With LAK, we obtain for BaMg4La (space group F-43m) a ΔHf of -0.1 eV atom⁻¹.

With optB86b-vdW, we obtain for BeZn2Te3 (space group Cmc21) (remark: doubtful: it includes the strain energy of another functional's geometry) a ΔHf of -0.4 eV atom⁻¹.